First-principles data

| crystal | space group | functional | result |
|---|---|---|---|
| KNiF2Cl2 | P4/mmm | PBEsol+DMFT | largest lasting moment of a d shell in the paramagnet 1.019 μB; largest instantaneous moment of a d shell 1.434 μB; mass enhancement of the quasiparticles 2.704 |
| Ti3Pt3GeSi2 | Imm2 | PBEsol+DMFT | largest lasting moment of a d shell in the paramagnet 0.062 μB; largest instantaneous moment of a d shell 1.574 μB |
| TiCu2Ir | Fm-3m | PBEsol+DMFT | largest lasting moment of a d shell in the paramagnet 0.302 μB; largest instantaneous moment of a d shell 1.630 μB; mass enhancement of the quasiparticles 1.127 |
| TaVNi2Al2 | P-4m2 | PBEsol+DMFT | largest lasting moment of a d shell in the paramagnet 0.073 μB; largest instantaneous moment of a d shell 1.959 μB |